Li substituting for Zr in monoclinic ZrO₂ (charge -2, spin 1/2, about C1 symmetry, nucleus: Zr with 7 O at 2.05 to 2.25 Å, 2.23 Å from the atom with the most spin) was studied in DD-PBE0 on HSE06 geometries (remark: this charge is never the stable one), where its e²qQ/h (⁹¹Zr) equals -26.2 MHz and its integrated spin magnetization in the atom's Voronoi volume equals -0.013 electrons.
Within r2SCAN+rVV10, a short-circuited TiN(111)/Al₀.₆₇Sc₀.₃₃N(0001)/TiN(111) capacitor with a wurtzite film and Ti-terminated electrodes (8 cation planes thick, ordered alloy with zigzag chains of the rarer cation, rock-salt TiN strained to fit the film, abrupt single-domain model, polarized from bottom to top, with one added N atom in the top electrode, one per 55 Å², neutral cell) (remark: not checked against measurements; the electrode is strained by up to 5.6%) is found to have a d(N–Ti) from the added N to the nearest Ti, relaxed of 1.90 angstrom and a distance from the added N to the nearest N (after relaxation) of 1.30 Å.
an Ge atom occupying an Zr site in amorphous Ni₅₀Zr₅₀ (mean over sites) was studied in RPBE on r2SCAN geometries (remark: not checked against measurements; a learned potential made the glass; only 2 sites gave a value), where its ΔE_sub, reference: bulk Ge, bulk Zr equals -0.53 eV.
Within r2SCAN, BP (F-43m) at 6.25% Cd occupancy of the B site (2.7×10²¹ Cd atoms per cm³) (periodic array of neutral dopants, at the undoped r2SCAN lattice) (remark: not checked against measurements) is found to have a mean stress-free linear lattice strain of 1.820 %, a dopant-induced linear strain normalized to dopant density of 6.80 Å³ and a calculated strain-induced band-gap shift (dopant lattice strain only) of 0.075 eV.
NH3 adsorbed on Si-terminated TaSi2(10-12) precovered with 7.9 N per nm² (1.53 nm² cell) was studied in rev-vdW-DF2 (remark: the surface itself rearranges; the search may have missed a lower arrangement of the layer; may include a further rebuilding of the surface), where its q_Bader(ads) equals -0.02 e, its adsorption-induced work function shift Δφ equals -0.57 eV and its maximum harmonic vibrational wavenumber of the adsorbate equals 3418 cm^-1.
Within HSE06, a Si vacancy near the interface of nitrided SiO2 on Si(110) (2.7 Å into the Si from interface 1, at a site bonded to 4 Si, Fermi level at the VBM of Si, against Si) (remark: one site in one model; a nearby site is lower; a lower state of another sort isn't counted; includes a wider rearrangement of the stack; its rebonding leaves an atom further out short of a bond; not converged with the cell's size; not checked against measurements) is found to have a ΔE_f, charge state +2 of 2.79 eV and a ΔE_f, charge state +1 of 2.70 eV.
Within r2SCAN+rVV10, a C atom (in a molecule with no bond to the surface; bonded to 2 C and F; one of 2 alike) of intact adsorbed hexafluorobutadiene on amorphous Al₂O₃ with 7.2 OH groups/nm² (coverage 0.90 per nm²) (remark: one small patch, and a learned potential made the glass; the surface is metastable, as it has a lower form) is found to have a min. C-C bond distance of 1.33 angstrom, a maximum C–C bond length of 1.43 angstrom, a length of the C–F bond of 1.35 angstrom and a z coordinate relative to the highest non-hydrogen atom of the slab without adsorbate of 1.0 angstrom.
Sb substituting for Se in clausthalite (PbSe) was studied in HSE06 (remark: spin-orbit coupling matters here, and is left out; may be too deep; this method missed its lab check), where its (0/-) acceptor level above the valence band equals 0.03 eV and its (0/-) acceptor level below the conduction band equals 0.69 eV.
the gas-phase dissociative ionization e⁻ + TiCl(NMe2)2 → TiCl(NMe2) + NMe2⁺ (rearranged) + 2 e⁻ was studied in PBE0-D3(BJ)//ωB97X-D3(BJ) (remark: not checked against measurements), where its thermodynamic threshold energy at 0 K equals 9.30 eV.
A Ga atom (bonded to 4 O and 1 H; to 5 O without the defect; 1.92 Å from the defect) at an O vacancy holding one H (charge -1; as H on metal; the missing O was bonded to 1 In, 2 Ga and 1 Zn; nearest metals Zn at 1.6 Å, Ga at 2.0 Å, Ga at 2.1 Å, In at 2.5 Å and Ga at 2.9 Å) in amorphous In-Ga-Zn oxide (In:Ga:Zn = 2:3:1) was studied in r2SCAN (remark: such values missed their lab check; a learned potential made the glass; it may ionize in a larger cell; metals trap two of the electrons, and in HSE06 such forms are almost never as stable as charge +1), where its ⁷¹Ga QCC (C_Q) equals 23.1 MHz and its quadrupole asymmetry parameter η equals 0.70.
the aqueous equilibrium [Zn(C10H13N2O8)]⁻ ⇌ [Zn(C10H12N2O8)]²⁻ + H⁺ (ligand, in any protonation state: ethylenediaminetetraacetate) was studied in r2SCAN-D4/SMD//B3LYP-D4 with no outer waters and a literature proton hydration energy (remark: the same calculation in ωB97M-V/SMD missed its lab check; the method's mean absolute error on like measurements is 4.0 log units), where its pK_a at 25 °C equals 2.7.
Within HSE06 ΔSCF, an added O atom (bonded to 3 Al at 1.80 to 1.91 Å; 2.8 Å into the amorphous Al2O3 from the interface) at interstitial O (charge -2; 2.8 Å into the amorphous Al2O3 from the interface) in a stack of bilayer of a-Al₂O₃ on top of a-InGa₃Zn₂O₈ (remark: atoms' shifts narrowly missed their lab check; one small model of the interface; includes a wider rearrangement of the stack) is found to have an O 1s CLS vs. mean BE inside defect-free a-Al₂O₃ of -2.46 eV.
Within r2SCAN, bismuth interstitial in amorphous W₃₆Si₁₄N₅₀ (relaxed from the largest voids, mean over sites) (remark: a learned potential made the glass) is found to have a net atomic charge of Bi from Bader analysis, saddle point of the easiest hop of 0.75 e, a V_B(Bi) at the TS of the lowest-E_a hop of 23.5 Å³, an on-site magnetic moment of bismuth at the saddle point of the lowest-activation-energy hop of 0 μ_B and a d_min(Bi–X), X = any atom, at the lowest-energy-barrier saddle point of 2.27 angstrom.
ligand substitution in aqueous medium according to [Pt(C₂H₄NO₂)(H₂O)₂]⁺ + C₂H₄NO₂⁻ → [Pt(C₂H₄NO₂)₂] + 2 H₂O (ligand, in any protonation state: glycinate) was studied in DLPNO-CCSD(T)/CBS//B3LYP-D4 plus ωB97M-V/SMD solvation with no outer waters (remark: the same calculation in ωB97M-V/SMD missed its lab check; the method's mean absolute error on like measurements is 9.5 log units), where its log₁₀ K_bind (25 °C) equals 26.1.
Vacancy-assisted Bi migration in Ta [#229] (on Ta's site, paired with a vacancy of Ta) was studied in r2SCAN (remark: not checked against measurements), where its barrier to long-range 3D migration equals 1.13 eV, its E_saddle,max (solute hops) − E_min (solute–vacancy pair) equals 0.53 eV and its binding energy of the solute–vacancy pair (positive values mean binding) equals 0.56 eV.
Pt in an interstitial position in zircon-type HfSiO₄ (in the lowest form on its migration path) was studied in HSE06 (remark: not checked against measurements), where its lowest principal value of the force dipole tensor at defect charge q = +2, Fermi level at the top of the valence band (positive when it dilates the crystal) equals 9.3 eV, its middle eigenvalue of the elastic dipole tensor, charge state +2, E_F at the valence band maximum (positive for lattice expansion) equals 19.2 eV and its maximum principal elastic dipole, charge +2, E_F − E_VBM = 0 (positive for expansion) equals 25.3 eV.